Calculated properties

Within r2SCAN ΔSCF on r2SCAN+rVV10 geometries, an F atom (bonded to C; one of 2 alike) of intact adsorbed CHF3 on amorphous HfO₂ bearing 6.7 fluorine atoms per square nanometer (surface coverage 0.84 nm⁻²) (remark: its lab check passed, but had no case like this; one small patch, and a learned potential made the glass; the surface is metastable, as it has a lower form) is found to have a core-level F 1s binding energy (from the vacuum level of the adsorbate-free surface, calibrated to one measured line) of 694.51 eV.